Computed values

Q: What does r2SCAN+rVV10 give for the band of the O-H stretch of hydrogen-bonded OH bonded to Mo (one mode per cell) at the reacting site after the step O-MoCl4* + H2O → O-MoCl3(OH)* + HCl (earlier: MoCl5 binds at O-H and loses Cl as HCl) on α-cristobalite SiO$_2$(101) with a single-silanol density of 4.9 nm⁻² (cell covering 1.6 square nanometres) (remark: such values missed their lab check in r2SCAN+rVV10; the product may have lower forms)?
A: The harmonic wavenumber is 3055 cm-1 and the harmonic wavenumber with D in place of H is 2229 cm-1.

Task: estimate the rev-vdW-DF2 result for the band of the wag of SiH2 bonded to C and Si (mixed with the C-Si stretch of SiH2 bonded to C and Si; one mode per cell) at the reacting site after the step Si2H6(g) → Si2H5* + H* (at the two atoms of one dimer (bare Si and bare C)) on clean Si(001)-2×1 (2.4 nm² cell) (remark: the product may have lower forms).
Answer: harmonic wavenumber 718 cm-1

Task: estimate the RPBE at r2SCAN's lattice result for interstitial C next to interstitial O in 4H-SiC [P63mc] (4H polytype, charge +1, Cs symmetry, local vibrational mode: the highest of 4, mainly a stretch of C-C).
Answer: harmonic wavenumber 1418 cm-1